| Compound | Space group | System | Theory | WF [eV] | lab value |
|---|---|---|---|---|---|
| α-W(110) surface | - | - | DFT (PBE) | 4.8 | work function 5.1 eV ((110) face, clean metal, UV photoelectron spectroscopy) |
| Ti5SbTe2 | I4/mcm | (112) surface | DFT (r2SCAN) | 3.6 | - |
| YPd3Se4 | Pm-3n | (211) surface | r²SCAN+rVV10 | 5.0 | - |
| hexagonal Hf4CS(10-12) surface | P6_3/mmc, No. 194 | - | DFT (r2SCAN) | 3.8 | - |
| fluorite-type AuAl2(111) surface | - | - | DFT (PBE) | 4.3 | - |
| Pa | Fm-3m | (211) surface | DFT (r2SCAN) | 3.4 | - |
| orthorhombic TiAs2(100) surface | Pnnm, No. 58 | - | DFT (r2SCAN) | 4.5 | - |
| AcRu4B4 | P42/n | (100) surface | DFT (r2SCAN) | 4.7 | - |